{"compound": "CdSnSb2", "space_group": "R3m, no. 160", "method": "DFT (PBE)", "formation enthalpy [eV per atom]": 0.00}